## low-density amorphous InGaZnO4 (5.53 g/cm³), Ga atom (bonded to 4 O; 3.93 Å from the defect) at an O vacancy holding one H (charge -1; as H on metal; the missing O was bonded to 2 In and 1 Zn; nearest metals Zn at 1.7 Å, In at 1.7 Å, In at 2.3 Å, Zn at 3.2 Å and In at 3.3 Å)
r²SCAN results
remark: not checked against measurements; a learned potential made the glass; metals trap two of the electrons, and in HSE06 such forms are almost never as stable as charge +1; without the cell's charged background, about 0.2 eV higher per unit of positive charge; with the core hole its sign may differ
Ga 1s binding energy shift in the initial-state approximation, relative to the Ga mean in the pristine film: 0.16 eV
Ga 1s binding energy shift in the initial-state approximation, relative to the same atom without the defect: -0.18 eV